Task: estimate the DFT-PBEsol result for polar orthorhombic (Pca21) Hf0.5Zr0.5O2 with Zn on 3.12% of the cation sites and compensating vacancies on 1.56% of the O sites ((111) film at 0% biaxial strain, one quasi-random Zr16Hf15ZnO63 cell, uniform polarization reversal with oxygen crossing the cation planes, through Pbcm) (remark: not checked against measurements).
Answer: energy barrier for polarization reversal 145.7 meV per formula unit, total energy change on polarization reversal with the dopant configuration frozen 0.6 meV per formula unit and half of the polarisation reversal 2P_s along the c-axis 66.4 μC cm⁻²

Task: estimate the DFT (LDA) result for erbium-doped HfO2 in the polar Pca2_1 phase, Er on 6.25% of cation sites with compensating V_O on 1.56% of O sites ((001) film, -2% biaxial strain, Hf30Er2O63 SQS cell, homogeneous polarization switching via Pbcm with O crossing the cation planes) (remark: not checked against measurements).
Answer: energy barrier for polarization reversal 141.0 meV per formula unit, total energy change on polarization reversal with the dopant configuration frozen 2.1 meV per formula unit and half of the polarisation reversal 2P_s along the c-axis 67.2 μC cm⁻²

Q: What does DFT-r2SCAN give for wurtzite GaN co-doped with Ca (16.7% of cation sites) and Si (16.7% of cation sites) (ε = 0% (biaxial), (0001) film, Ga32Ca8Si8N48 SQS supercell, collective wurtzite-to-wurtzite inversion via the layered-hexagonal geometry) (remark: not checked against measurements)?
A: The energy barrier for polarization reversal is 502.1 meV per formula unit, the total energy change on polarization reversal with the dopant configuration frozen is -1.6 meV per formula unit and the half of the polarisation reversal 2P_s along the c-axis is 126.7 μC cm⁻².

Q: What does HSE06 on r²SCAN+rVV10 geometries give for Hf0.5Zr0.5O2:Ti (Pca2₁, Ti on 12.5% of cation sites) ((001) film, 0% biaxial strain, one Hf14Zr14Ti4O64 SQS, lowest-barrier unconstrained switching path found, 32 f.u.) (remark: not checked against measurements)?
A: The energy barrier for polarization reversal is 21.5 meV per formula unit.

Q: What does r²SCAN+rVV10 give for wurtzite ZnO alloyed with Co at 16.7% of the cation sites (zero pressure, single Zn40Co8O48 SQS realization, lowest switching path found with all atoms free to move independently, 48 f.u.) (remark: not checked against measurements; a structure has almost no gap, so the k-mesh may be too coarse)?
A: The energy barrier for polarization reversal is 67.3 meV per formula unit.

Q: What does r²SCAN+rVV10 give for polar orthorhombic (Pca21) Hf0.25Zr0.75O2 with La on 6.25% of the cation sites and compensating vacancies on 1.56% of the O sites (stress-free, one quasi-random Zr23Hf7La2O63 cell, lowest unconstrained path found for polarization reversal in 32 formula units) (remark: not checked against measurements)?
A: The energy barrier for polarization reversal is 34.2 meV per formula unit.

Q: What does HSE06 on r²SCAN+rVV10 geometries give for wurtzite AlN with Mg on 16.7% of the cation sites and Si on 16.7% of the cation sites ((0001) film at -3% biaxial strain, one quasi-random Al32Mg8Si8N48 cell, lowest unconstrained path found for polarization reversal in 48 formula units) (remark: not checked against measurements)?
A: The energy barrier for polarization reversal is 87.3 meV per formula unit.

Q: What does DFT (LDA) give for polar orthorhombic (Pca21) Hf0.5Zr0.5O2 with Sc on 3.12% of the cation sites and H on 1.56% of the anion sites (stress-free, one quasi-random Zr16Hf15ScO63H cell, uniform polarization reversal with oxygen crossing the cation planes, through Pbcm) (remark: not checked against measurements)?
A: The energy barrier for polarization reversal is 143.9 meV per formula unit, the total energy change on polarization reversal with the dopant configuration frozen is 0.5 meV per formula unit and the half of the polarisation reversal 2P_s along the c-axis is 66.2 μC cm⁻².

Q: What does DFT-r2SCAN give for polar orthorhombic (Pca21) ZrO2 with Y on 3.12% of the cation sites and H on 1.56% of the anion sites (stress-free, one quasi-random Zr31YO63H cell, lowest unconstrained path found for polarization reversal in 32 formula units) (remark: not checked against measurements; its saddle is one of uniform reversal)?
A: The energy barrier for polarization reversal is 37.7 meV per formula unit.

Task: estimate the HSE06 on r²SCAN+rVV10 geometries result for yttrium-doped Hf0.5Zr0.5O2 in the polar Pca2_1 phase, Y on 12.5% of cation sites with compensating V_O on 3.12% of O sites ((001) film, -2% biaxial strain, one Hf14Zr14Y4O62 SQS, lowest-barrier unconstrained switching path found, 32 f.u.) (remark: not checked against measurements).
Answer: energy barrier for polarization reversal 53.7 meV per formula unit

Task: estimate the HSE06 on r²SCAN+rVV10 geometries result for wurtzite AlN co-doped with Mg (8.33% of cation sites) and Ti (8.33% of cation sites) ((0001) film, +2% biaxial strain, one Al40Mg4Ti4N48 SQS, lowest-barrier unconstrained switching path found, 48 f.u.) (remark: not checked against measurements).
Answer: energy barrier for polarization reversal 69.4 meV per formula unit

Q: What does DFT-r2SCAN give for lanthanum-doped HfO2 in the polar Pca2_1 phase, La on 6.25% of cation sites with compensating V_O on 1.56% of O sites ((001) film, -2% biaxial strain, one Hf30La2O63 SQS, lowest-barrier unconstrained switching path found, 32 f.u.) (remark: not checked against measurements)?
A: The energy barrier for polarization reversal is 30.2 meV per formula unit.